Relaxed structures from a DFT study of Si on Ga's site at the Ga core of the 90° Shockley partial in GaP (F-43m)

They can include metastable forms and reference structures, such as a clean host or a free molecule. Learned potentials proposed many of the starting structures, and made any amorphous part.

The defect in the dipole's cell (Ga287P288Si, charge +2, net moment 1 μB), relaxed in r2SCAN:
576
Lattice="18.8726 -18.9398 0.0166 21.1277 18.9398 -0.0294 0 0 15.4207" pbc="T T T"
P 19.643 -16.176 0.012
Ga 21.844 -15.375 0.016
P 15.073 -13.014 0.011
P 21.747 -13.013 0.01
Ga 17.305 -12.221 0.011
P 10.559 -9.861 0.021
P 17.276 -9.855 0.006
Ga 19.506 -9.07 0.005
P 19.544 -6.704 0.002
P 26.157 -6.714 0.001
Ga 28.375 -5.963 0.02
Ga 8.264 -5.882 0.016
Ga 21.771 -5.913 0
P 28.439 -3.597 0.015
P 34.833 -3.648 -0.008
P 8.175 -3.518 0.015
Ga 3.654 -2.757 0.016
Ga 17.499 -2.76 -0.004
Ga 1.049 0.399 0.018
P 34.081 2.713 0.004
P 7.354 2.776 0.003
P 20.338 2.761 -0.008
P 13.793 2.915 0.048
Ga 16.02 3.633 0.021
Ga 22.581 3.566 -0.01
Ga 36.308 3.563 -0.011
P 22.686 5.925 -0.004
P 29.431 5.863 0.033
P 16.082 5.963 -0.001
Ga 18.296 6.733 -0.003
Ga 24.928 6.705 0.001
Ga 31.677 6.685 0
P 11.676 9.036 0
P 18.299 9.079 0.001
P 24.958 9.071 -0.002
Ga 13.88 9.815 0.023
Ga 20.511 9.872 -0.006
Ga 27.194 9.863 0.01
P 20.465 12.23 -0.01
P 27.166 12.233 -0.005
Ga 16.05 12.945 -0.007
Ga 22.681 13.021 -0.012
P 22.567 15.38 -0.021
Ga 18.125 16.15 -0.021
P 3.299 -0.402 0.073
Ga 7.583 0.391 0.06
Ga 29.415 3.474 0.087
P 13.852 12.158 0.069
Ga 30.66 -2.894 0.224
Ga 13.394 0.577 0.239
P 31.262 -0.602 0.749
Ga 11.177 0.575 1.284
P 33.329 -0.601 1.642
P 11.771 -3.432 1.789
P 10.628 2.868 1.827
P 16.326 -16.171 1.936
Ga 18.543 -15.369 1.941
P 18.428 -13.011 1.937
P 25.036 -12.979 1.916
Ga 13.914 -12.256 1.94
Ga 20.643 -12.222 1.936
P 13.91 -9.868 1.933
P 20.611 -9.861 1.931
P 27.215 -9.853 1.915
Ga 16.154 -9.072 1.936
Ga 22.823 -9.066 1.931
Ga 29.435 -9.138 1.927
P 29.432 -6.807 1.935
P 16.196 -6.697 1.937
P 22.855 -6.709 1.927
P 9.45 -6.635 1.938
Ga 18.443 -5.917 1.932
Ga 25.07 -5.934 1.925
Ga 11.708 -5.826 1.874
P 18.573 -3.55 1.934
P 25.165 -3.573 1.92
P 4.823 -3.532 1.95
Ga 33.751 -2.923 1.932
Ga 27.38 -2.824 1.935
Ga 14.121 -2.713 1.899
Ga 20.822 -2.749 1.922
P 27.704 -0.464 1.865
P 21.148 -0.395 1.901
Ga 16.851 0.394 1.943
Ga 23.413 0.408 1.854
Ga 37.757 0.411 1.897
P 4.075 2.763 1.924
P 17.056 2.759 1.924
P 23.696 2.76 1.909
Ga 32.839 3.433 1.932
Ga 25.979 3.524 1.918
Ga 6.237 3.617 1.893
Ga 19.274 3.564 1.924
Si 12.721 3.671 1.888
P 32.793 5.837 1.92
P 12.766 5.927 1.921
P 19.367 5.922 1.925
P 26.055 5.897 1.924
Ga 15 6.708 1.93
Ga 21.59 6.722 1.924
Ga 8.353 6.755 1.873
P 14.974 9.046 1.948
P 21.616 9.083 1.924
P 28.335 9.065 1.938
Ga 17.186 9.839 1.93
Ga 23.844 9.874 1.925
P 17.146 12.192 1.93
P 23.812 12.239 1.919
Ga 19.346 13 1.919
Ga 26.041 13.042 1.924
P 19.233 15.359 1.907
Ga 21.427 16.167 1.906
P 21.113 18.529 1.912
Ga 9.44 -9.033 1.952
Ga 31.627 -6.055 2.039
Ga 7.053 -2.694 1.98
P 14.654 -0.392 1.962
Ga 4.442 0.407 1.985
Ga 28.312 6.673 1.965
P 6.732 -0.336 2.107
P 30.489 2.654 2.066
P 31.587 -3.719 2.173
Ga 29.858 0.365 2.375
P 11.307 -0.352 3.506
Ga 26.6 0.384 3.745
Ga 34.3 0.387 3.716
P 13.719 2.801 3.746
Ga 26.11 -9.106 3.848
P 12.814 -6.637 3.832
P 28.329 -3.771 3.85
P 21.892 -3.555 3.849
Ga 24.118 -2.766 3.844
Ga 10.74 -2.659 3.763
P 24.391 -0.408 3.819
P 36.597 -0.415 3.762
Ga 1.08 0.404 3.849
Ga 13.511 0.379 3.834
P 34.052 2.736 3.838
P 20.348 2.762 3.85
P 7.303 2.884 3.827
Ga 15.966 3.574 3.821
Ga 22.594 3.561 3.842
Ga 36.301 3.552 3.826
Ga 9.483 3.69 3.784
P 22.697 5.926 3.847
P 9.457 6.013 3.796
Ga 24.94 6.715 3.849
P 11.673 9.066 3.843
P 24.977 9.089 3.848
P 20.459 12.219 3.847
P 27.219 12.288 3.847
Ga 22.674 13.013 3.844
P 22.556 15.372 3.835
Ga 18.125 16.169 3.826
P 19.654 -16.175 3.868
Ga 21.857 -15.375 3.87
P 15.069 -13.025 3.863
P 21.745 -13.019 3.864
Ga 17.302 -12.229 3.863
Ga 23.943 -12.223 3.857
P 10.559 -9.869 3.873
P 17.277 -9.863 3.86
P 23.906 -9.873 3.856
Ga 19.506 -9.076 3.859
Ga 12.793 -9.033 3.853
P 26.115 -6.769 3.853
P 19.547 -6.712 3.856
Ga 28.336 -6.09 3.861
Ga 15.081 -5.883 3.862
Ga 21.771 -5.916 3.854
Ga 8.336 -5.783 3.871
P 34.84 -3.622 3.876
P 15.182 -3.508 3.866
P 8.355 -3.365 3.873
Ga 3.637 -2.765 3.868
Ga 17.476 -2.747 3.859
P 3.317 -0.404 3.88
P 17.838 -0.397 3.901
Ga 20.095 0.405 3.859
P 27.073 2.714 3.87
P 16.054 5.92 3.861
P 29.426 5.857 3.919
Ga 11.661 6.736 3.858
Ga 18.274 6.707 3.851
Ga 31.679 6.674 3.856
P 18.288 9.058 3.854
Ga 13.888 9.806 3.885
Ga 20.501 9.861 3.851
Ga 27.219 9.898 3.858
P 13.869 12.138 3.924
Ga 16.05 12.962 3.864
Ga 29.401 3.468 3.985
Ga 30.444 -2.923 4.102
Ga 7.717 0.574 4.099
P 29.877 -0.615 4.645
Ga 9.949 0.596 5.14
P 27.801 -0.608 5.512
P 33.421 -0.467 5.69
Ga 37.73 0.402 5.701
P 10.516 2.832 5.681
Ga 12.692 3.615 5.718
Ga 8.362 6.747 5.746
P 21.121 18.54 5.737
P 16.305 -16.177 5.786
Ga 18.53 -15.379 5.792
P 18.42 -13.018 5.793
P 25.04 -12.978 5.796
Ga 13.947 -12.217 5.791
Ga 20.637 -12.23 5.792
P 20.605 -9.868 5.789
P 27.22 -9.855 5.775
P 13.926 -9.843 5.779
Ga 16.167 -9.062 5.786
Ga 22.816 -9.076 5.783
Ga 29.438 -9.126 5.796
Ga 9.44 -9.038 5.801
P 29.434 -6.79 5.805
P 16.206 -6.694 5.779
P 22.844 -6.721 5.783
P 9.45 -6.639 5.797
Ga 25.059 -5.961 5.782
Ga 18.451 -5.917 5.783
Ga 11.705 -5.832 5.776
P 4.807 -3.554 5.787
P 18.579 -3.554 5.779
P 25.132 -3.608 5.781
P 11.757 -3.433 5.77
Ga 27.343 -2.916 5.761
Ga 20.827 -2.754 5.779
Ga 33.732 -2.832 5.788
Ga 7.027 -2.71 5.786
Ga 14.074 -2.697 5.807
P 21.151 -0.4 5.785
Ga 4.314 0.406 5.838
Ga 16.704 0.409 5.81
Ga 23.385 0.418 5.766
P 4.081 2.77 5.783
P 16.998 2.761 5.765
P 23.679 2.768 5.778
Ga 32.921 3.541 5.804
Ga 6.256 3.618 5.781
Ga 19.244 3.554 5.766
Ga 25.946 3.551 5.774
P 19.356 5.914 5.778
P 26.044 5.916 5.784
P 32.843 5.908 5.781
P 12.757 5.951 5.765
Ga 14.971 6.71 5.789
Ga 21.584 6.711 5.774
Ga 28.298 6.697 5.82
P 14.982 9.05 5.809
P 21.612 9.072 5.776
P 28.33 9.08 5.793
Ga 17.192 9.836 5.783
Ga 23.841 9.862 5.776
P 17.157 12.184 5.781
P 23.806 12.227 5.77
Ga 19.349 13.009 5.772
Ga 26.033 13.025 5.769
P 19.235 15.372 5.758
Ga 21.431 16.177 5.761
Ga 31.637 -6.045 5.864
P 31.605 -3.705 5.948
P 6.52 -0.385 5.883
P 14.392 -0.325 5.886
P 30.685 2.701 5.927
Ga 31.284 0.407 6.23
P 9.896 -0.365 7.387
Ga 10.424 -2.692 7.625
P 24.543 -0.407 7.631
Ga 26.852 0.387 7.582
Ga 34.536 0.372 7.571
Ga 9.486 3.649 7.622
P 19.649 -16.174 7.72
Ga 21.853 -15.374 7.723
P 15.073 -13.013 7.722
P 21.749 -13.013 7.719
Ga 17.305 -12.22 7.723
Ga 23.941 -12.187 7.712
P 10.558 -9.861 7.731
P 17.276 -9.853 7.719
P 23.922 -9.839 7.71
Ga 12.801 -9.056 7.71
Ga 19.506 -9.07 7.717
Ga 26.135 -9.067 7.703
P 12.839 -6.675 7.687
P 19.544 -6.705 7.715
P 26.159 -6.716 7.71
Ga 28.377 -5.967 7.727
Ga 8.271 -5.88 7.725
Ga 15.096 -5.903 7.707
Ga 21.772 -5.915 7.713
P 28.44 -3.599 7.724
P 34.834 -3.645 7.702
P 8.188 -3.51 7.724
P 15.218 -3.533 7.7
P 21.896 -3.549 7.71
Ga 3.659 -2.755 7.726
Ga 17.492 -2.759 7.707
Ga 24.127 -2.754 7.703
P 17.818 -0.405 7.703
P 36.741 -0.421 7.66
Ga 1.054 0.402 7.727
Ga 20.06 0.407 7.692
P 27.109 2.733 7.676
P 34.082 2.714 7.714
P 7.338 2.788 7.7
P 20.322 2.762 7.699
P 13.771 2.903 7.682
Ga 15.997 3.605 7.703
Ga 22.572 3.566 7.699
Ga 36.309 3.564 7.699
P 16.065 5.946 7.714
P 22.683 5.924 7.707
P 29.431 5.863 7.744
P 9.463 5.981 7.663
Ga 11.67 6.725 7.694
Ga 18.28 6.722 7.707
Ga 24.926 6.706 7.712
Ga 31.677 6.685 7.711
P 11.672 9.056 7.7
P 18.295 9.073 7.712
P 24.958 9.073 7.709
Ga 13.88 9.82 7.737
Ga 20.508 9.869 7.704
Ga 27.195 9.865 7.72
P 20.466 12.229 7.7
P 27.17 12.238 7.705
Ga 16.051 12.948 7.704
Ga 22.682 13.021 7.698
P 22.57 15.381 7.689
Ga 18.125 16.151 7.689
P 3.307 -0.4 7.782
Ga 7.631 0.42 7.778
Ga 29.415 3.474 7.799
P 13.853 12.163 7.778
Ga 30.66 -2.894 7.934
Ga 13.469 0.603 7.867
P 31.262 -0.602 8.459
Ga 11.037 0.609 9.162
P 33.329 -0.6 9.352
P 11.762 -3.448 9.51
P 16.329 -16.169 9.646
P 18.429 -13.011 9.647
P 25.04 -12.977 9.627
Ga 20.645 -12.223 9.646
P 13.909 -9.866 9.644
P 20.613 -9.862 9.642
P 27.218 -9.855 9.626
Ga 16.153 -9.068 9.647
Ga 22.826 -9.069 9.641
Ga 29.437 -9.134 9.639
P 29.433 -6.804 9.645
P 16.192 -6.69 9.649
P 22.858 -6.711 9.638
Ga 18.441 -5.914 9.643
Ga 25.073 -5.937 9.636
Ga 11.705 -5.84 9.588
P 25.167 -3.576 9.63
P 18.566 -3.546 9.645
Ga 33.751 -2.921 9.643
Ga 27.382 -2.828 9.646
Ga 14.099 -2.727 9.611
Ga 20.817 -2.748 9.632
P 27.707 -0.467 9.576
P 21.136 -0.393 9.612
Ga 16.802 0.411 9.638
Ga 23.405 0.408 9.564
Ga 37.756 0.412 9.604
P 4.077 2.765 9.635
P 17.025 2.766 9.633
P 23.687 2.76 9.618
P 10.542 2.867 9.552
Ga 32.839 3.433 9.642
Ga 25.973 3.523 9.628
Ga 6.237 3.621 9.609
Ga 19.252 3.562 9.631
Ga 12.715 3.684 9.63
P 32.794 5.837 9.63
P 19.358 5.92 9.634
P 26.053 5.896 9.634
P 12.764 6.003 9.635
Ga 14.982 6.726 9.643
Ga 21.583 6.72 9.634
Ga 8.36 6.751 9.587
P 21.615 9.081 9.634
P 28.333 9.063 9.649
Ga 17.192 9.85 9.641
Ga 23.843 9.875 9.635
P 17.151 12.201 9.64
P 23.814 12.241 9.629
Ga 19.349 13.005 9.629
Ga 26.043 13.045 9.634
P 19.236 15.363 9.617
Ga 21.429 16.17 9.615
P 21.111 18.531 9.617
Ga 18.547 -15.368 9.651
Ga 13.914 -12.254 9.65
Ga 9.438 -9.036 9.663
P 9.446 -6.638 9.65
Ga 31.628 -6.054 9.749
P 4.83 -3.528 9.66
Ga 7.061 -2.688 9.689
P 14.569 -0.388 9.681
Ga 4.454 0.411 9.69
Ga 28.31 6.671 9.675
P 14.987 9.063 9.659
P 6.756 -0.327 9.81
P 30.49 2.653 9.777
P 31.587 -3.717 9.883
Ga 29.859 0.364 10.086
P 11.336 -0.376 11.3
Ga 34.301 0.387 11.426
P 12.812 -6.637 11.548
Ga 10.734 -2.683 11.489
P 24.39 -0.409 11.525
P 36.598 -0.414 11.471
Ga 26.6 0.382 11.453
P 34.053 2.736 11.548
P 13.747 2.776 11.546
Ga 36.302 3.552 11.536
Ga 9.46 3.68 11.509
P 9.464 6.01 11.51
P 22.555 15.372 11.544
Ga 18.125 16.171 11.536
P 19.656 -16.174 11.578
Ga 21.86 -15.375 11.585
P 15.069 -13.024 11.573
P 21.745 -13.02 11.574
Ga 17.302 -12.228 11.572
Ga 23.944 -12.225 11.569
P 10.558 -9.869 11.584
P 17.277 -9.862 11.569
P 23.908 -9.875 11.567
Ga 19.507 -9.076 11.568
Ga 26.113 -9.108 11.558
Ga 12.793 -9.034 11.566
P 26.117 -6.771 11.565
P 19.546 -6.711 11.565
Ga 28.338 -6.094 11.575
Ga 15.076 -5.875 11.575
Ga 21.771 -5.917 11.562
Ga 8.334 -5.785 11.585
P 28.331 -3.773 11.562
P 21.891 -3.555 11.557
P 34.841 -3.619 11.586
P 15.17 -3.495 11.584
P 8.349 -3.366 11.589
Ga 3.636 -2.764 11.577
Ga 24.117 -2.767 11.553
Ga 17.465 -2.742 11.569
P 3.308 -0.403 11.575
P 17.794 -0.387 11.603
Ga 1.076 0.405 11.551
Ga 13.53 0.409 11.622
Ga 20.067 0.407 11.561
P 27.072 2.713 11.578
P 20.33 2.763 11.56
P 7.279 2.89 11.558
Ga 15.957 3.561 11.563
Ga 22.582 3.56 11.551
P 16.049 5.914 11.567
P 22.693 5.924 11.556
P 29.426 5.857 11.629
Ga 18.265 6.703 11.562
Ga 24.937 6.713 11.559
Ga 31.679 6.673 11.566
Ga 11.667 6.757 11.556
P 11.668 9.085 11.566
P 18.288 9.057 11.564
P 24.975 9.088 11.558
Ga 13.888 9.81 11.593
Ga 20.5 9.86 11.561
Ga 27.217 9.897 11.569
P 13.87 12.143 11.635
P 20.459 12.219 11.557
P 27.217 12.287 11.558
Ga 16.051 12.965 11.574
Ga 22.673 13.013 11.554
Ga 29.401 3.467 11.694
Ga 30.445 -2.923 11.813
Ga 7.717 0.585 11.817
P 29.877 -0.616 12.356
Ga 9.93 0.579 12.895
P 27.8 -0.608 13.221
P 33.422 -0.467 13.401
Ga 37.731 0.401 13.411
P 10.523 2.823 13.397
Ga 8.359 6.747 13.448
P 21.122 18.541 13.445
P 16.304 -16.178 13.496
Ga 18.529 -15.38 13.502
P 18.419 -13.019 13.502
P 25.037 -12.979 13.51
Ga 13.948 -12.218 13.501
Ga 20.637 -12.23 13.502
P 20.605 -9.869 13.498
P 27.219 -9.855 13.489
P 13.926 -9.844 13.49
Ga 16.167 -9.062 13.494
Ga 22.816 -9.076 13.492
Ga 29.437 -9.127 13.517
Ga 9.439 -9.038 13.512
P 29.434 -6.79 13.524
P 16.206 -6.693 13.487
P 22.844 -6.721 13.492
P 9.448 -6.64 13.51
Ga 25.059 -5.96 13.491
Ga 18.45 -5.915 13.49
Ga 11.704 -5.83 13.494
P 4.8 -3.557 13.498
P 18.578 -3.551 13.483
P 25.132 -3.608 13.49
P 11.755 -3.43 13.497
Ga 27.342 -2.916 13.471
Ga 20.825 -2.753 13.485
Ga 33.733 -2.832 13.499
Ga 7.014 -2.703 13.501
Ga 14.074 -2.681 13.539
P 21.143 -0.399 13.482
Ga 4.29 0.4 13.537
Ga 16.69 0.407 13.544
Ga 23.379 0.418 13.468
P 4.075 2.768 13.503
P 17.003 2.762 13.504
P 23.676 2.768 13.484
Ga 32.922 3.541 13.514
Ga 6.25 3.616 13.513
Ga 12.703 3.606 13.466
Ga 19.244 3.553 13.491
Ga 25.945 3.55 13.481
P 12.759 5.946 13.468
P 19.358 5.914 13.488
P 26.043 5.915 13.493
P 32.843 5.908 13.492
Ga 14.972 6.71 13.492
Ga 21.585 6.71 13.484
Ga 28.297 6.697 13.53
P 14.983 9.05 13.516
P 21.612 9.072 13.487
P 28.329 9.079 13.503
Ga 17.192 9.836 13.491
Ga 23.84 9.861 13.486
P 17.157 12.185 13.491
P 23.804 12.225 13.48
Ga 19.349 13.01 13.482
Ga 26.03 13.023 13.48
P 19.234 15.372 13.468
Ga 21.43 16.177 13.47
Ga 31.637 -6.045 13.575
P 6.482 -0.384 13.574
P 30.685 2.701 13.636
P 31.605 -3.705 13.66
P 14.393 -0.315 13.661
Ga 31.284 0.407 13.941
P 9.787 -0.369 15.097
Ga 10.399 -2.675 15.335
P 24.54 -0.406 15.336
Ga 26.849 0.388 15.29
Ga 34.537 0.372 15.282
Ga 9.5 3.65 15.325
Ga 23.938 -12.185 15.423
P 23.918 -9.837 15.422
Ga 12.801 -9.057 15.421
Ga 26.131 -9.065 15.412
P 12.841 -6.676 15.399
Ga 15.1 -5.907 15.419
P 15.228 -3.541 15.413
P 21.895 -3.547 15.416
Ga 24.126 -2.753 15.411
P 17.842 -0.409 15.414
P 36.743 -0.422 15.372
Ga 20.073 0.406 15.4
P 27.109 2.734 15.384
P 9.454 5.979 15.372
Ga 11.662 6.703 15.383
